According to r2SCAN, NaCuC2 (space group P4/mmm) (+2% biaxial strain in the (110) plane, other dimensions held) (remark: without LO-TO splitting) has a highest Γ-point phonon frequency of 1943 cm⁻¹.